DFT results

## In2PbF4 (space group I4/mmm), sheet, 3 layers
vdW-DF3-opt1 results
ionisation energy: 4.90 eV

## AlCu (space group P21/m), (010) surface, 11.9 Å film
HSE06 results
density of states within about 0.2 eV of the Fermi energy: 0.276 states/eV per atom

## Cu2PrSn2(100) surface (space group P4/nmm), 4.4 Å film
PBEsol results
WF: 4.21 eV

## Mn$_2$AgAl$_3$ (space group P4/mmm), (101)-oriented surface, d$_{slab}$ = 10.7 Å
PBEsol results
magnetic moment: 0.76 μ_B/atom

## natisite-type Na$_2$TiGeO$_5$, neutral Ge monovacancy, 36-atom cell, μ$_i$ = μ$_i$(pure element)
LDA results
remark: doubtful: it includes the strain energy of another functional's geometry
defect formation enthalpy ΔH$_f$: 12.01 eV

## IrIn$_3$ (space group Cmcm), (010)-oriented surface, d$_{slab}$ = 9.6 Å
PBEsol results
γ$_{surf}$: 0.92 J m⁻²

## Fe3Si4 (space group C2/m), (001) surface, 13.3 Å film
HSE06 results
remark: doubtful: it includes the strain energy of another functional's geometry
γ$_{surf}$: 1.56 J m⁻²

## CaGa$_2$SiN$_4$ (space group I$\bar{4}$2m), (100)-oriented surface, d$_{slab}$ = 12.3 Å
LDA results
electron affinity (EA): 5.15 eV

## BaGa$_2$Ge$_2$ (space group P$\bar{3}$m1), (10$\bar{1}$1)-oriented surface, d$_{slab}$ = 10.0 Å
r²SCAN results
γ$_{surf}$: 0.39 J m⁻²

## ZnBr2, sheet
PBEsol results
calculated width of the largest electronic gap close to E$_F$: 3.488 eV
calculated HOMO-LUMO gap: 3.488 eV

## Sn$_2$AsTe (space group R3m)
vdW-DF-cx results
remark: doubtful: it includes the strain energy of another functional's geometry
enthalpy of formation: -0.14 eV per atom

## Ta$_2$SnSe$_4$ (space group Imm2)
TM results
remark: doubtful: it includes the strain energy of another functional's geometry
enthalpy of formation: -0.72 eV per atom